Simulation summary

Compound	Symmetry	Case	Functional	Result
cubic WN (tungsten mononitride)	Pm-3m	interstitial lanthanum (La_i)	DFT (r2SCAN)	La Bader charge 1.61 e; magnetic moment on the La atom 0 Bohr magnetons; V_rel 18.6 Å3; shortest lanthanum-nitrogen distance 2.51 Å; shortest lanthanum-tungsten distance 2.96 Å
Ru2Al3	I4/mmm	La migration by the vacancy mechanism, on Ru's site, paired with a vacancy of Ru	DFT (r2SCAN)	QTAIM (Bader) net atomic charge of La at the saddle point 0.82 e; magnetic moment of La at the transition state 0 Bohr magnetons; transition-state relaxation volume 25.7 Å3; minimum La-Ru distance at the transition state 2.55 Å; minimum La-Al distance at the transition state 2.71 Å
cubic PtAl2 (platinum dialuminide)	Fm-3m	vacancy-mediated migration of lanthanum, substituting for Al, as a complex with a vacant Al site	DFT (r2SCAN)	QTAIM charge of La in the ground-state configuration 1.52 e; magnetic moment of La in the lowest-energy state 0 Bohr magnetons; relaxation volume in the lowest-energy state 2.1 Å3; shortest La-Pt distance in the lowest-energy state 2.80 Å; shortest La-Al distance in the lowest-energy state 3.21 Å
HfB2	P6/mmm	La on Hf's site	DFT (r2SCAN)	La Bader charge 1.16 e; magnetic moment on the La atom 0 Bohr magnetons; V_rel 12.9 Å3; shortest lanthanum-boron distance 2.60 Å; shortest lanthanum-hafnium distance 3.15 Å